Calculated properties

| Compound | Case | Method | Remark | Initial-state In 1s core-level binding energy shift relative to the In average in the defect-free film [eV] | Initial-state In 1s core-level binding energy shift relative to the same atom in the defect-free structure [eV] |
|---|---|---|---|---|---|
| amorphous In-Zn-O with In:Zn = 5:1 | In atom (bonded to 5 O; 3.63 Å from the defect) at an O vacancy holding two H (charge 0; as two H on metals; the missing O was bonded to 3 In; nearest metals In at 2.0 Å, In at 2.3 Å, In at 2.5 Å, Zn at 2.9 Å and In at 3.4 Å) | DFT-r2SCAN | not checked against measurements; a learned potential made the glass; with the core hole its sign may differ | -0.14 | 0.09 |